Simulation summary

bare WC(0001), ending in W, ordered monolayer of the phosphonic acid C10H6F17O3P (R-PO(OH)2 → RPO3H* + ½ H2, R = 1H,1H,2H,2H-perfluorodecyl), areal density 2.28 nm⁻², 1-molecule supercell by r²SCAN+rVV10 on rev-vdW-DF2 geometries (remark: this kind of calculation missed its lab check; such changes were mostly too negative) -> work function change upon coating -1.86 eV
the gas-phase ligand exchange RhCl(CO)2 + SiF4 → RhF(CO)2 + SiClF3 by ωB97M-V//ωB97X-D3(BJ) (remark: not checked against measurements) -> enthalpy of reaction at 298 K 117.5 kJ/mol, Gibbs free energy of reaction at 100 °C and 1 bar 112.1 kJ/mol, Gibbs free energy of reaction at 200 °C and 1 bar 110.3 kJ/mol, Gibbs free energy of reaction at 300 °C and 1 bar 108.5 kJ/mol, Gibbs free energy of reaction at 400 °C and 1 bar 106.6 kJ/mol
gas-phase abstraction Co(EtCp)2 + CH3 → Co(cyclo[C(CHCH3)CHCHCHCH])(EtCp) + CH4 by ωB97M-V//ωB97X-D3(BJ) (remark: this method missed its lab check on transition metals' reaction enthalpies) -> enthalpy of reaction at 298 K -76.8 kJ/mol, Gibbs free energy of reaction at 100 °C and 1 bar -78.9 kJ/mol, Gibbs free energy of reaction at 200 °C and 1 bar -78.6 kJ/mol, Gibbs free energy of reaction at 300 °C and 1 bar -78.1 kJ/mol, Gibbs free energy of reaction at 400 °C and 1 bar -77.4 kJ/mol
a 6-atom Bi cluster on bare MgO(100), unreacted with the surface by HSE06+D3(BJ)//r²SCAN+rVV10 (remark: the same calculation in r2SCAN+rVV10 missed its lab check; the flat form isn't level) -> total energy difference, heaped or upright configuration minus flat-lying configuration -1.46 eV
one Fe adatom at the A step of Cu(111), the step with a square microfacet by PBEsol -> adatom energy at the step bottom relative to the terrace -0.807 eV
the gas-phase protolysis InCl3 + CH3CH(CH3)OH → In(CH3CH(CH3)O)Cl2 + HCl by ωB97X-D3(BJ) -> H-Cl distance (new bond, second product) 1.28 Å, Mayer bond order (MBO) of the newly formed H–Cl bond in the second product 0.99
4H-SiC in P6₃mc, no. 186, germanium-on-silicon substitution complexed with a boron-on-carbon substitution (Ge_Si–B_C), 4H polytype, charge 0, spin 1/2, on the hexagonal site of Si and the quasi-cubic site of C, about C1 symmetry, nucleus: Si with 3 C at 1.89 to 1.90 Å and 1 B at 1.91 Å, 1.91 Å from the atom with the most spin, mean of 2 alike by DD-PBE0 on HSE06 geometries (remark: the isotropic part lacks core polarization) -> Fermi-contact hyperfine coupling a for silicon-29 17.8 MHz, anisotropic HF interaction constant b for ²⁹Si (defined by A∥ = a + 2b) 0.33 MHz
AlN in P63mc, interstitial O at the perfect basal screw dislocation, Burgers vector 1/3⟨11-20⟩, line along ⟨11-20⟩, core structure: shuffle set, in the middle of a six-membered ring, one defect per 12.4 Å of line by r2SCAN (remark: not checked against measurements) -> +1/0 charge-state transition energy at the dislocation core, referenced to the bulk valence band edge 1.22 eV, 0/-2 charge-state transition energy at the dislocation core, referenced to the bulk valence band edge 3.96 eV, Fermi level above the bulk VBM at which the defect in the bulk changes between charge states +2 and +1 1.15 eV, Fermi level above the bulk VBM at which the defect in the bulk changes between charge states +1 and 0 1.27 eV, Fermi level above the bulk VBM at which the defect in the bulk changes between charge states 0 and -2 2.70 eV
reaction SiH₃CH₃* → SiH₂CH₃* + H* on Si-terminated Mo₃Si(110) precovered with 7.4 CH₃ per nm², 1.35 nm² surface supercell by r²SCAN+rVV10//rev-vdW-DF2 (remark: the same calculation in rev-vdW-DF2 missed its lab check on clean surfaces' barriers; the layer has a lower arrangement that the search missed; the layer rearranges into a higher form than its reference, and a lower one may exist; any barrier to entering the layer is left out) -> energy of the activated complex relative to the reactant in the gas phase -0.17 eV
SnS-type monolayer SiGeS₂ with Si and S in the upper half and Ge and S in the lower half, structure relaxed starting from a polar configuration by PBEsol (remark: not checked against measurements; another form is lower than the polar one) -> lattice parameter (armchair) 4.444 Å, zigzag lattice parameter a_zz 3.441 Å, out-of-plane distance Δz between the two surface atomic planes 2.50 Å, metal off-centring along the armchair axis 0.616 Å, change in electrostatic potential from the vacuum below to the vacuum above -0.635 V
silicon vacancy close to the Si(001)/Si₂N₂O interface, 0.9 Å into the Si from interface 2, at a site bonded to 1 N + 1 O + 2 Si by TASK (remark: one site in one model; includes a wider rearrangement of the stack; the carrier is trapped on other atoms nearby; a broken-symmetry spin state; the same calculation in HSE06 missed its lab check) -> U_eff (q = -1) 0.47 eV
NiSi in Pnma, no. 62, randomly distributed substitutional Nb on Ni sites, c = 6.2/100 per lattice site, or 12% relative to Ni sites only by PBEsol (remark: a cell changed shape, which a film might not allow; not fully relaxed) -> rms displacement u_rms of atoms from their lattice sites 0.21 Å, largest eigenvalue of the strain tensor relative to the volume-matched perfect crystal, in any cell, accurate to within 2 points 4.9 %
amorphous In-Ga-O with In:Ga = 2:1, In atom (with a share of the trapped electrons; neighbours O at 2.20, 2.22, 2.27, 2.30 and 2.44 Å; nearest metal Ga at 2.93 Å; 2.07 Å from the defect) at an O vacancy (charge 0; the missing O was bonded to 1 In and 2 Ga; nearest metals Ga at 1.5 Å, In at 2.1 Å, Ga at 2.1 Å, In at 3.0 Å and In at 3.5 Å) by r2SCAN (remark: a learned potential made the glass) -> increase in s-electron count within the atomic sphere relative to the same atom without the defect 0.09
amorphous In2O3, In atom (bonded to 6 O; 3.44 Å from the defect) at an O vacancy holding one H (charge +1; as H on metal; the missing O was bonded to 3 In; nearest metals In at 2.1 Å, In at 2.2 Å, In at 2.3 Å, In at 3.1 Å and In at 3.2 Å) by r2SCAN (remark: not checked against measurements; a learned potential made the glass; without the cell's charged background, about 0.2 eV higher per unit of positive charge; with the core hole its sign may differ) -> In 1s BE shift (initial state only) vs. mean In BE of the defect-free film 0.11 eV, initial-state ΔBE(In 1s) vs. the same atom without the defect 0.00 eV
ordered Ga₀.₂₅Al₀.₇₅P in P-43m, no. 215, manganese-on-gallium substitution (Mn_Ga), atomically ordered alloy by r2SCAN -> net atomic charge of Mn from Bader analysis, defect charge state +1 0.99 e, net atomic charge of Mn from Bader analysis, defect charge state 0 1.02 e, net atomic charge of Mn from Bader analysis, defect charge state -1 1.01 e
bare GaP(110), etch step (*F)(*PH)GaF2 → the surface without it + GaF3(g) (GaF3 leaving; once the site has reacted with 3 HF), 1.25 nm² cell by ωB97M-V//r²SCAN+rVV10 (remark: not checked against measurements) -> ΔE_rxn (to separated products) 2.10 eV, desorption energy of the volatile product 2.05 eV
gaseous Zr(NCO)(NMe2)2, name: bis(dimethylamido)(isocyanato)zirconium by ωB97M-V//ωB97X-D3(BJ) (remark: not checked against measurements) -> AEA 0.48 eV
anatase TiO₂ co-doped with 1 La substituting for Ti and 1 interstitial Li per 16 formula units, fully optimized lattice, most stable atomic arrangement found by r²SCAN+rVV10 (remark: this method missed its lab check; the rutile cell is partly reconstructed; the rutile cell can't hold a distortion that may lower it; these methods wrongly put other TiO2 phases below rutile) -> E_rel (rutile reference) -22.1 meV per formula unit
individual Hf atom on a free-standing 1H-MoSe₂ monolayer in which O occupies one Se site of the upper Se plane by HSE06+rVV10 on r²SCAN+rVV10 geometries (remark: the same calculation in r2SCAN+rVV10 missed its lab check; the highest hop lies on one face, not in the crossing) -> transition-state energy for penetration relative to the free atom -2.57 eV, transition-state energy for passing through the sheet, relative to an adatom on the pristine sheet -0.36 eV
amorphous In-Zn oxide (In:Zn = 1:2), O atom (bonded to 1 In and 3 Zn; 3.81 Å from the defect) at an O vacancy with one H 2.9 Å away (charge -1; as H on metal; the missing O was bonded to 4 Zn; the metals nearest to the vacant site are Zn at 1.5 Å, Zn at 1.6 Å, Zn at 1.8 Å, Zn at 2.3 Å and Zn at 3.2 Å) by LAK on r²SCAN geometries (remark: such values missed their lab check; a learned potential made the glass; it may ionize in a larger cell; metals trap two of the electrons, and in HSE06 such forms are almost never as stable as charge +1; the sign means little, as η is near 1) -> NQCC C_Q for ¹⁷O 2.53 MHz
amorphous In-Zn-O with In:Zn = 1:5, O atom (of those within 4 Å) whose 1s level changes most at an O vacancy (charge 0) by LAK with a full core hole on r²SCAN geometries (remark: such values missed their lab check; a learned potential made the glass; some sites may ionize in a larger cell; some sites include a lasting rearrangement of the glass) -> O K-edge XANES onset energy shift with respect to the same atom in the defect-free host, 24-site average -0.26 eV, O K-edge absorption onset shift relative to the same atom without the defect, minimum over 24 sites -1.03 eV, maximum signed shift among 24 sites of the O K-edge NEXAFS onset from that of the same atom in the defect-free cell 0.45 eV, O K-edge NEXAFS onset shift scatter (1σ, N = 24 sites) 0.33 eV, O K-edge XANES onset energy shift with respect to the same atom in the defect-free host, averaged over the 9 sites where the absorber is bonded to 1 In and 3 Zn -0.28 eV, O K-edge XAS onset shift versus the same atom in the defect-free cell, averaged over 8 sites with 4 Zn neighbours -0.15 eV
Ir(111), with a quarter layer of O in fcc hollows (2×2), Br atom (bonded to Ti, and to Ir of the surface; one of 3 alike) of intact adsorbed TiBr4, coverage 0.98 per nm² by r²SCAN on r²SCAN+rVV10 geometries (remark: at best metastable, as a reacted form is lower; a bond of the surface opens) -> ground-state q_Bader(Br) -0.38 e, Bader charge of Br with the core hole (hole charge included) 0.06 e, change in adsorbate Bader electron population from the ground state to the core-hole state (overestimates electron transfer) 0.64, initial-state Br 3d5/2 CLS range over like atoms (max − min) 0.34 eV
entrance-channel complex of the gas-phase MoO₂(NH₂)Br + NH₃ → MoO₂(NH₂)₂ + HBr protolysis, spin singlet by ωB97X-D3(BJ) -> H-Br bond distance (bond that forms during the reaction) 3.01 Å, H-Br Mayer bond order (bond formed by the reaction) 0.00
amorphous Ga-Zn-O with Ga:Zn = 1:5, O atom (bonded to 1 Ga and 3 Zn; 2.77 Å from the defect) at interstitial H (charge +1; as a hydroxyl; nearest metals Zn at 2.3 Å, Zn at 2.3 Å, Zn at 2.4 Å, Zn at 2.6 Å and Zn at 2.9 Å) by r2SCAN (remark: such values missed their lab check; a learned potential made the glass) -> NQCC C_Q for ¹⁷O -3.19 MHz, EFG asymmetry parameter η 0.23
oxygen vacancy in amorphous In–W–O (In:W = 5:1), averaged across sites by r2SCAN (remark: a learned potential made the glass; probably too shallow; leaves out levels buried in the valence band, so may be too shallow) -> ε_def − E_CBM (occupied Kohn-Sham level), q = 0 -1.02 eV
amorphous In-Zn-O with In:Zn = 1:3, Zn atom (bonded to 4 O; 3.79 Å from the defect) at an O vacancy (charge +2; the missing O was bonded to 4 Zn; nearest metals Zn at 2.2 Å, Zn at 2.4 Å, Zn at 2.5 Å, Zn at 2.8 Å and Zn at 3.5 Å) by LAK on r²SCAN geometries (remark: such values missed their lab check; a learned potential made the glass) -> zinc-67 quadrupolar coupling C_Q 24.6 MHz
amorphous In-Zn oxide (In:Zn = 2:1), O atom (bonded to 4 In; 3.02 Å from the defect) at an O vacancy (charge +2; the missing O was bonded to 3 In and 1 Zn; nearest metals In at 2.3 Å, In at 2.3 Å, In at 2.6 Å, Zn at 2.7 Å and In at 3.3 Å) by HSE06 on r²SCAN geometries (remark: such values missed their lab check; a learned potential made the glass; includes a lasting rearrangement of the glass) -> NQCC C_Q for ¹⁷O 4.02 MHz
reaction [Hf(OH)₄(H₂O)₂] + C₆H₅NO₂ ⇌ [Hf(C₆H₄NO₂)(OH)₃(H₂O)₂] + H₂O in aqueous solution, ligand, in any protonation state: picolinate by LC-ωPBE-D3(BJ)/SMD//B3LYP-D4 with no outer waters (remark: not checked against measurements, and ωB97M-V/SMD's mean absolute error on binding constants is 9.3 log units) -> logarithmic equilibrium constant log K at 25 °C 5.6
α-cristobalite SiO₂(101) with an F coverage of 4.9 nm⁻², ligand transfer F* + CH3OH → OCH3* + HF, which hands OCH3 to a top Si atom (originally bonded to 3 O and 1 F), surface unit cell of 1.63 nm² by r²SCAN+rVV10 (remark: this method missed its lab check on barriers) -> ΔE‡ relative to the adsorbed state 1.16 eV, relative energy of the transition state, with the separated reactants as zero 0.73 eV, backward barrier from the adsorbed product state 0.79 eV, max_(i<j) (E_j − E_i) along the reaction path, including desorption 1.16 eV
a-InGaZnO₄ at a low density of 5.24 g/cm³, O atom (neighbours Zn at 1.92 Å (which has 4 O), In at 2.07 Å (4 O), In at 2.12 Å (4 O); 1.87 Å from the defect) at an O vacancy (charge +2; the missing O was bonded to 1 In, 1 Ga and 1 Zn; nearest metals Zn at 1.8 Å, In at 2.3 Å, Ga at 2.5 Å, Ga at 3.5 Å and In at 4.0 Å) by HSE06 ΔSCF on r²SCAN geometries (remark: not checked against measurements; a learned potential made the glass; includes a lasting rearrangement of the glass; without the cell's charged background, about 0.2 eV higher per unit of positive charge) -> oxygen 1s core-level binding energy minus its mean value in the film without defects 0.29 eV
otherwise clean InSb(110), reaction C(CH3)3* → H* + CH2C(CH3)2(g) (β-hydride elimination; the group's β H atom goes to the In atom that bore the alkyl) at two bonded surface atoms (In-C(CH3)3 and bare Sb), 1.80 nm² cell by r²SCAN+rVV10 -> r(H-In), bond formed, in the product geometry 1.74 Å
β-Ga2O3 in C2/m, N on O's site next to a vacancy of Ga, on the Ga site with 4 O neighbours at a mean 1.84 Å and the O site with 3 Ga neighbours at a mean 1.87 Å, net spin 2 μB at charge 0 and 1 μB at charge -1 by DD-r²SCAN (remark: one charge is never the lowest (negative U); such values missed their lab check) -> vertical PL energy, conduction band electron captured by the defect at q = 0 0.07 eV, vertical excitation energy from the defect level to the CBM, initial charge state -1 3.53 eV